Q: What does r2SCAN+rVV10 give for tricarbonyl(trimethylenemethane)ruthenium adsorbed on pristine Mo(110) (slab cell with a surface area of 1.12 nm²) (remark: the adsorbed molecule has a nearly broken bond)?
A: The shortest C–Mo distance between the molecule and the surface (C in the molecule, Mo in the surface) is 2.08 Å, the shortest O–Mo distance between the molecule and the surface (O in the molecule, Mo in the surface) is 2.05 Å, the shortest Ru–Mo distance between the molecule and the surface (Ru in the molecule, Mo in the surface) is 3.08 Å, the percentage elongation of the most stretched Ru-C bond of the adsorbate is 74 % and the Bader charge of the adsorbate is -3.07 e.